DFT results

Task: estimate the HSE06 on r²SCAN geometries result for an O atom (bonded to 1 In, 1 Ga and 3 Zn; 2.63 Å from the defect) at interstitial H (charge -1; as H on metal; nearest metals Zn at 1.7 Å, Zn at 1.8 Å, In at 2.2 Å, Zn at 2.5 Å and In at 3.2 Å) in InGaZnO4 with an amorphous structure (remark: such values missed their lab check; a learned potential made the glass; usually not the lowest form at this charge).
Answer: quadrupole coupling C_Q of ¹⁷O -2.51 MHz

Q: What does r²SCAN+rVV10 give for the band of the O-H stretch of hydrogen-bonded OH bonded to Si (the lower in wavenumber of 2 such; one mode per cell) at the reacting site before the step O-H* + SiH3(NiPr2) → O-SiH3* + HNiPr2 on SiO2 (amorphous, surface OH: 4.1 nm⁻²) (1.5 nm² cell) (remark: not checked against measurements; one small patch, and a learned potential made the glass)?
A: The infrared intensity (per cell, field normal to the surface) is 30 km/mol.

Q: What does RPBE//r²SCAN+rVV10 give for the reaction SiMe2(nBu)(NMe2) → SiMe2(nBu)* + NMe2* (SiMe2(nBu)(NMe2) = butyl(dimethylamino)dimethylsilane) on clean Ru(0001) (1.01 nm² cell) (remark: r2SCAN+rVV10 missed its lab check on barriers; a lower path may exist; crowded by its periodic images)?
A: The activation barrier (from the adsorbed state) is 1.38 eV and the transition-state energy (relative to the separated reactants) is 2.36 eV.